{"formula": "alpha-Ta", "case": "(001) biaxial strain, ε = -1%", "xc": "DFT (PBE)", "DOS near E_F (about ±0.2 eV) [states/eV per atom]": 1.341, "⟨v_F⟩ [10⁵ m/s]": 5.911, "total energy per atom referenced to zero strain [meV per atom]": 2.706, "average of the two in-plane principal stresses (tension taken as positive) [GPa]": -2.601}
{"formula": "HfTi2V2N5", "sg": "R-3m", "case": "-0.8% uniaxial strain along [0001]", "xc": "DFT-LDA", "DOS near E_F (about ±0.2 eV) [states/eV per atom]": 0.505}
{"formula": "PtPdSi2", "sg": "Pmn21, orthorhombic", "case": "shear strain of +2.25% between the [001] and [100] directions", "xc": "r2SCAN+rVV10", "DOS near E_F (about ±0.2 eV) [states/eV per atom]": 0.217}
{"formula": "VTaSiN", "sg": "R3m, rhombohedral", "case": "at a pressure of 1.5 GPa", "xc": "DFT-LDA", "DOS near E_F (about ±0.2 eV) [states/eV per atom]": 0.889, "⟨v_F⟩ [10⁵ m/s]": 3.070}
{"formula": "Co2PtSi6", "sg": "P-3m1", "case": "on the lattice of Co2NiSi6", "xc": "DFT (PBE)", "DOS near E_F (about ±0.2 eV) [states/eV per atom]": 0.227}
{"formula": "CSi3", "sg": "P3m1, trigonal", "case": "+2.4% [0001] uniaxial strain", "xc": "rSCAN", "DOS near E_F (about ±0.2 eV) [states/eV per atom]": 0.243, "⟨v_F⟩ [10⁵ m/s]": 6.411}
{"formula": "Pt2HgCoO4", "sg": "P2/m, monoclinic", "xc": "DFT (PBEsol)", "remark": "doubtful", "DOS near E_F (about ±0.2 eV) [states/eV per atom]": 0.599}
{"formula": "TiBiFe2O6", "sg": "R3", "xc": "r2SCAN meta-GGA", "remark": "doubtful: the average over energy may be far from the value at the Fermi level itself, and can even change the other way", "DOS near E_F (about ±0.2 eV) [states/eV per atom]": 0.699}
{"formula": "V3Sb2Se3", "sg": "P-62m, hexagonal", "case": "-1.2% [0001] uniaxial strain", "xc": "DFT (PBEsol)", "DOS near E_F (about ±0.2 eV) [states/eV per atom]": 0.751, "DOS spin polarization near E_F [%]": 50.81, "highest spin moment of any atom [μB]": 1.243, "total energy per atom referenced to zero strain [meV per atom]": 0.517, "uniaxial tensile stress (negative in compression) [GPa]": -0.859}
{"formula": "CaRu2P2", "sg": "I4/mmm, tetragonal", "case": "cell parameters taken from CaFe2P2", "xc": "revPBE", "DOS near E_F (about ±0.2 eV) [states/eV per atom]": 0.425}
{"formula": "TaW2N3", "sg": "Amm2", "xc": "DFT (PBEsol)", "DOS near E_F (about ±0.2 eV) [states/eV per atom]": 0.442}
{"formula": "PdNiGeSi", "sg": "Pmm2, orthorhombic", "case": "at a pressure of 1.5 GPa", "xc": "optB86b-vdW", "DOS near E_F (about ±0.2 eV) [states/eV per atom]": 0.304, "⟨v_F⟩ [10⁵ m/s]": 6.277}
{"formula": "W2TiGeSi5", "sg": "I4mm, tetragonal", "case": "(001) biaxial strain, ε = +1%", "xc": "DFT (PBEsol)", "DOS near E_F (about ±0.2 eV) [states/eV per atom]": 0.243, "total energy per atom referenced to zero strain [meV per atom]": 3.683, "average of the two in-plane principal stresses (tension taken as positive) [GPa]": 4.208}
{"formula": "Sc4C2Ge", "sg": "R3m, rhombohedral", "xc": "rev-vdW-DF2", "DOS near E_F (about ±0.2 eV) [states/eV per atom]": 0.497}
{"formula": "L10 TiRh", "case": "ε_biax = +3.6% in the (001) plane, all other strains zero", "xc": "PW91", "DOS near E_F (about ±0.2 eV) [states/eV per atom]": 1.400, "⟨v_F⟩ [10⁵ m/s]": 3.203, "total energy per atom referenced to zero strain [meV per atom]": 41.09, "average of the two in-plane principal stresses (tension taken as positive) [GPa]": 11.64}
{"formula": "GeNb3C3Sn", "sg": "Pm, monoclinic", "xc": "DFT (PBE)", "DOS near E_F (about ±0.2 eV) [states/eV per atom]": 0.382}
{"formula": "VSiC2", "sg": "P3m1, trigonal", "case": "cell parameters taken from WSiC2", "xc": "DFT (PBEsol)", "DOS near E_F (about ±0.2 eV) [states/eV per atom]": 0.322}
{"formula": "Mg2MoN2F", "sg": "P-6m2, hexagonal", "xc": "revPBE", "DOS near E_F (about ±0.2 eV) [states/eV per atom]": 0.413}
{"formula": "hexagonal FeTe", "sg": "P63/mmc, hexagonal", "xc": "PBE+rVV10L", "DOS near E_F (about ±0.2 eV) [states/eV per atom]": 0.823, "⟨v_F⟩ [10⁵ m/s]": 3.508, "DOS spin polarization near E_F [%]": -8.62, "highest spin moment of any atom [μB]": 1.553, "observed": "FeTe (P4/nmm): ordered moment 2 μB (for Fe, approximate, slightly off-stoichiometric)"}
{"formula": "IrCo3", "sg": "P-6m2, hexagonal", "case": "(0001) biaxial strain, ε = +2%", "xc": "revTPSS", "DOS near E_F (about ±0.2 eV) [states/eV per atom]": 1.136, "⟨v_F⟩ [10⁵ m/s]": 2.753, "DOS spin polarization near E_F [%]": -20.04, "highest spin moment of any atom [μB]": 1.743}
{"formula": "Li2Mg3As2Te", "sg": "P4/mmm, tetragonal", "case": "cell parameters taken from Li2Mg3As2Se", "xc": "DFT-LDA", "DOS near E_F (about ±0.2 eV) [states/eV per atom]": 0.259}
{"formula": "RuSi2", "sg": "I4/mmm, tetragonal", "case": "cell parameters taken from RuAl2", "xc": "r2SCAN meta-GGA", "DOS near E_F (about ±0.2 eV) [states/eV per atom]": 0.695, "⟨v_F⟩ [10⁵ m/s]": 4.859}
{"formula": "VMoN2", "sg": "P63/mmc", "xc": "AM05", "DOS near E_F (about ±0.2 eV) [states/eV per atom]": 0.301}
{"formula": "B2 CoTi", "xc": "revPBE", "DOS near E_F (about ±0.2 eV) [states/eV per atom]": 0.812, "⟨v_F⟩ [10⁵ m/s]": 3.573, "DOS spin polarization near E_F [%]": 55.14, "highest spin moment of any atom [μB]": 1.017}